DFT results

MACE-MPA-0 (machine-learned potential) predicts that Ag2NiSn (space group P4/mmm) has a formation energy of 0.06 eV per atom. HSE06 predicts that Ti3Mo2WB6 (space group C2) has a formation energy of -0.90 eV per atom. optB88-vdW predicts that Ba2 Ga1 O6 Ta1 (space group Fm-3m) (remark: doubtful: it includes the strain energy of another functional's geometry) has a formation energy of -3.08 eV per atom. PBEsol+D3(BJ) predicts that Cd1 Te2 Zn1 (space group P-4m2) has a formation energy of -0.29 eV per atom. r2SCAN gives Mg4 Sn1 Te5 (space group Immm) a formation energy of -0.82 eV per atom. HSE06 predicts that Ga1 Nb1 Pd1 (space group I4mm) (remark: doubtful: it includes the strain energy of another functional's geometry) has a formation energy of -0.57 eV per atom. r²SCAN+SOC predicts that Pt6 Si4 Ti1 (space group P-6m2) has a formation energy of -0.69 eV per atom. optB86b-vdW gives TaZnAl (space group P4/nmm) a formation energy of -0.08 eV per atom. PET-OMAD-S (machine-learned potential) predicts that Au1 In1 Zr1 (space group P-6m2) has a formation energy of -0.46 eV per atom. LDA predicts that Ge2C3 (space group R3m) has a formation energy of 0.71 eV per atom. PBEsol gives Au1 P1 Sr2 (space group Fm-3m) a formation energy of -0.89 eV per atom. PBEsol+SOC predicts that YPdCdGe2 (space group I-4m2) (remark: doubtful: it includes the strain energy of another functional's geometry) has a formation energy of -0.59 eV per atom.